Computed values

Formula, Theory, Transition-state Co–Cl bond length for the bond being broken [Å], Transition-state Cl–H distance for the bond being formed [Å], Magnitude of the TS imaginary frequency with the slab atoms held fixed [cm^-1], Bader charge on the adsorbate in the transition state (net) [e], Change in forward activation energy on including zero-point energy [eV]
CoCl* + H* → Co* + HCl* on the silicon-terminated (111) surface of CoSi2, rev-vdW-DF2, 3.94, 1.53, 661, -0.57, -0.11